V7Mo2 (C2/m) by r²SCAN -> bulk modulus B 198 GPa
La2Pd3AgSn4 (P-4m2) by r²SCAN -> absorptive part of the interband relative permittivity at 3 eV 9.7, absorptive part of the interband relative permittivity at 5 eV 7.7
Tl2Zr3OF12 (R-3m) by r²SCAN -> E above hull 0.0 meV per atom, crystal binding energy relative to isolated atoms 5.54 eV atom⁻¹, density 5.96 g/cm³, ΔHf (incl. SOC) -3.593 eV atom⁻¹
CuTaS3 (Pnma) by r²SCAN -> electron mass parallel to the b-axis 0.66 m₀, electron effective mass along the a axis 2.0 m₀, electron effective mass along c 10 m₀
La5MgIn4 (P4/mmm) by r²SCAN -> shear modulus 21.0 GPa, elastic modulus 54.7 GPa, Poisson's coefficient ν 0.30, density 6.27 g/cm³, bulk modulus B 46.3 GPa, universal anisotropy index A^U 3.2
Mo3FePtN (P213) by r²SCAN -> Bader volume averaged over Mo sites 13.2 Å3, Bader volume averaged over Fe sites 10.9 Å3, Bader volume averaged over Pt sites 18.9 Å3, Bader volume averaged over N sites 8.7 Å3
BaMgZnIn2 (I-4m2) by r²SCAN -> R(450 nm) 52 %, R(550 nm) 59 %, R(633 nm) 56 %, R(650 nm) 55 %
C12H36Cl2MoP4 (I-42m) by r2SCAN+rVV10 -> valence band effective density of states Nv at room temperature 5.5e+20 cm⁻³, E(VB) − E(VB−1) in the spin channel of the valence-band maximum 1.90 eV, energy spacing ΔE between the α- and β-spin valence-band tops 0.18 eV
CaUO3 (Pmma) by r2SCAN+U -> electron effective mass along the a axis 0.74 m₀, electron mass parallel to the b-axis 1.1 m₀, electron effective mass along c 1.4 m₀
Ca5Cu2N4 (P4/ncc) by r2SCAN shifted to the HSE06 gap -> RI at 589 nm (polarization ⊥ c) 2.47, nc(589 nm) 2.98
HfCoCuAl (F-43m) by r²SCAN -> shortest Co–Al distance 2.65 Å, shortest Hf–Co distance 2.65 Å, shortest Hf–Cu distance 2.65 Å
ZnBe2S3 (Fdd2) by r²SCAN -> elastic stiffness C44 71.3 GPa, elastic stiffness C55 71.0 GPa, elastic stiffness C66 38.5 GPa
Sr3Te4O11 (P-1) by r2SCAN with spin–orbit coupling -> valence-band spin-splitting energy 0.00 meV, valence-band spin-splitting strength αv 0.00 eV Å, spin splitting of the conduction band 0.00 meV, CB spin-splitting coefficient α 0.00 eV Å
Sn4O(PO4)2 (P21/c) by r2SCAN shifted to the HSE06 gap -> direct optical absorption onset E_onset at 1 μm⁻¹ 4.19 eV, theoretical absorption threshold measured from the band-gap energy 0.07 eV, direct optical absorption onset E_onset at 10 μm⁻¹ 4.34 eV, α_direct at λ = 589 nm 0.00 per μm, ideal solar cell efficiency for a 0.5 μm thick absorber with direct absorption only 0.0 %
C13H23N3O3 (P1) by HSE06 -> theoretical minimum direct energy gap 6.20 eV, theoretical band gap including spin-orbit coupling 6.12 eV
ZnFe3(P2O7)2 (P21/c) by HSE06 -> theoretical minimum direct energy gap 3.22 eV
C10H14N3NaO5S (P-1) by r2SCAN+rVV10 -> shortest O–H distance 0.97 Å, shortest N–H distance 1.01 Å, shortest C–H distance 1.08 Å, shortest C–O distance 1.25 Å, shortest C–N distance 1.29 Å, nearest-neighbour spacing d(C–C) 1.38 Å
HfPt6Ag (P4/mmm) by r²SCAN -> formation energy -0.60 eV atom⁻¹
BaNiScS3 (P-1) by r²SCAN -> shortest Ni–S distance 2.29 Å, shortest Sc–S distance 2.55 Å, shortest Ba–S distance 3.13 Å
Cu2SiTe3 (Cc) by r2SCAN+rVV10 shifted to the HSE06 gap -> refractive index (589 nm, 9° from c) 2.95, refractive index at 589 nm for light polarized along b 3.26, refractive index nearly perpendicular to (100) at a wavelength of 589 nm 3.71
Ba4SbTe2 (I41/amd) by r2SCAN+rVV10 -> occupation n_5p per Ba atom 6.0, EF-referenced center of mass of the occupied Ba 5p partial DOS -14.79 eV, occupation n_5s per Sb atom 1.8, EF-referenced center of mass of the occupied Sb 5s partial DOS -8.99 eV, occupation n_5p per Sb atom 4.9, EF-referenced center of mass of the occupied Sb 5p partial DOS -2.12 eV
GdBi2O4F (P4/mmm) by r²SCAN -> E above hull 40 meV per atom, crystal binding energy relative to isolated atoms 4.91 eV atom⁻¹, density 8.69 g/cm³, ΔHf (incl. SOC) -2.194 eV atom⁻¹
RbLiPbO2 (C2/m) by r2SCAN+rVV10 -> electric field gradient (EFG) Vzz at rubidium nuclei -8.07 ×10²¹ V/m², EFG asymmetry parameter η at the Rb site 0.32, magnitude of the Rb quadrupole coupling constant 26.1 MHz, highest-frequency Rb NQR line 13.2 MHz, electric field gradient (EFG) Vzz at lithium nuclei 0.152 ×10²¹ V/m², EFG asymmetry parameter η at the Li site 0.64
Bi3PS3 (P21/m) by r2SCAN+rVV10 -> shortest Bi–S distance 2.56 Å, shortest Bi–P distance 2.79 Å
IrTe2S6 (C2/m) by r2SCAN+rVV10 -> electric field gradient (EFG) Vzz at tellurium nuclei -19.9 ×10²¹ V/m², EFG asymmetry parameter η at the Te site 0.35
C17H14S (P-1) by HSE06 -> theoretical band gap 4.00 eV
CuAs2F8 (C2/m) by r2SCAN+U+rVV10 -> formation energy -2.05 eV atom⁻¹
InTeF (P21/m) by r2SCAN with spin–orbit coupling -> valence-band spin-splitting energy 0.00 meV, valence-band spin-splitting strength αv 0.00 eV Å, spin splitting of the conduction band 0.00 meV, CB spin-splitting coefficient α 0.00 eV Å
DyScO2Se (P21/m) by HSE06 (remark: 4f levels left out) -> theoretical band gap 3.24 eV
ErCo2B2 (I4/mmm) by r²SCAN -> ħω_p (intraband, unscreened) 4.57 eV, minimum unscreened ħω_p over polarizations 4.10 eV, position of the lowest plasmon resonance 14.85 eV, opaque-surface solar absorptance α_sol 47 %, daylight transmittance of a 10 nm film 31 %, width of the hyperbolic region 0.00 eV
PaTiO4 (P2/c) by r2SCAN shifted to the HSE06 gap -> theoretical absorption threshold measured from the band-gap energy 0.02 eV, direct optical absorption onset E_onset at 10 μm⁻¹ 1.53 eV, α_direct at λ = 589 nm 50 per μm, ideal solar cell efficiency for a 0.5 μm thick absorber with direct absorption only 31.5 %
Ni3Fe4(PO4)6 (P-1) by r2SCAN+U -> electron effective mass mn* (density of states) 18 m₀, Nc at room temperature 2e+21 cm⁻³, ΔE to next CB (same spin) 0.10 eV, effective mass of holes 14 m₀, mh* (DOS) 11 m₀, valence band effective density of states Nv at room temperature 9.1e+20 cm⁻³